Calculated properties

compound & space group & case & functional & remark & Fermi-contact hyperfine coupling a for silicon-29 [MHz] & anisotropic ²⁹Si hyperfine constant b (A∥ = a + 2b) [MHz] \\
\hline
c-silicon & - & (Zn$_{Si}$–F$_{i}$) defect complex, charge +1, spin 1, about Cs symmetry, nucleus: Si with 4 Si at 2.34 to 2.36 Å, 6.81 Å from the atom with the most spin, mean of 2 alike & DFT-HSE06 & the ground state is unsure; not fully relaxed; sensitive to the k-mesh; the isotropic part lacks core polarization & -6.48 & -2.80 \\
4H-silicon carbide & - & (As$_{Si}$–N$_{i}$) defect complex, 4H polytype, charge +1, spin 1/2, on the quasi-cubic site of Si, about C1 symmetry, nucleus: Si with 4 C at 1.80 to 1.88 Å, 1.8 Å from the atom with the most spin & DFT-HSE06 & the isotropic part lacks core polarization & 31.8 & 1.09 \\
quartz (silicon dioxide) & P3$_2$21, No. 154 & point defect Os$_{Si}$, charge +1, spin 1/2, about C2 symmetry, nucleus: Si with 4 O at 1.59 to 1.67 Å, 3.18 Å from the atom with the most spin, mean of 2 alike & PBEsol on HSE06 geometries & the isotropic part lacks core polarization & -1.80 & -0.66 \\
β-silicon nitride & P6$_3$/m, No. 176 & (O$_{N}$–V$_{N}$) defect complex, charge +1, spin 1/2, on the N site with 3 Si at a mean 1.73 Å and the N site with 3 Si at a mean 1.74 Å, about Cs symmetry, nucleus: Si with 3 N at 1.71 Å, 2.51 Å from the atom with the most spin & r²SCAN on HSE06 geometries & this charge is never the stable one; the isotropic part lacks core polarization & -285 & -26.7 \\